First-principles data

## W3B (Cmcm), (131) surface
r²SCAN results
surface energy per unit area: 3.4 J/m²